Crystal & Symmetry & Theory & Bulk modulus [GPa] \\
\hline
Al$_5$Co$_4$V & P4/mmm & DFT (r2SCAN) & 155 \\